Computed values

With DFT-HSE06, we obtain for Sn3Si6C (space group Imm2) an E_f of 0.39 eV per atom.
Calculations on monoclinic Ca3Cd2P4 (space group #12) with MS-PBEl (remark: doubtful: it includes the strain energy of another functional's geometry) yield an E_f of -0.77 eV per atom.
With DFT-r2SCAN, we obtain for cubic Ti7GaN2 (space group #225) an E_f of -0.96 eV per atom.
With DFT-PBEsol, we obtain for cubic K3TaS4 (space group #217) an E_f of -1.24 eV per atom.
Calculations on rhombohedral Ba2CuAl2 (space group #166) with DFT-r2SCAN yield an E_f of -0.22 eV per atom.
With DFT-PBEsol, we obtain for trigonal Cd5MgS5Se (space group #156) an E_f of -0.74 eV per atom.
With DFT-PBEsol, we obtain for TiNb3Cu2Al6 (space group R3m) an E_f of -0.41 eV per atom.
Calculations on triclinic RbScTeSe (space group #1) with DFT (LDA) (remark: doubtful: it includes the strain energy of another functional's geometry) yield an E_f of -1.42 eV per atom.
With WC, we obtain for trigonal HfTaNb2C2 (space group #156) (remark: doubtful: it includes the strain energy of another functional's geometry) an E_f of -0.59 eV per atom.
Calculations on tetragonal Mo5PtAl2 (space group #115) with SevenNet-0 (machine-learned potential) yield an E_f of -0.35 eV per atom.
With DFT-r2SCAN, we obtain for hexagonal SrHSI (space group #186) an E_f of -1.50 eV per atom.
With r2SCAN+rVV10, we obtain for trigonal CsScMnCl6 (space group #149) an E_f of -2.23 eV per atom.
Calculations on orthorhombic ordered Zn0.75Hg0.25S (space group #38) with vdW-DF3-opt2 yield an E_f of -0.65 eV per atom.
With rVV10, we obtain for Ti3TeO5 (space group P31m) an E_f of -2.63 eV per atom.
With rSCAN, we obtain for trigonal Cs3F2I (space group #164) (remark: doubtful: it includes the strain energy of another functional's geometry) an E_f of -2.43 eV per atom.
Calculations on trigonal KAgZrF6 (space group #149) with SCAN+rVV10 yield an E_f of -3.20 eV per atom.